Zr2RuI2 (R-3m) by r²SCAN+rVV10 => formation enthalpy -0.70 eV/atom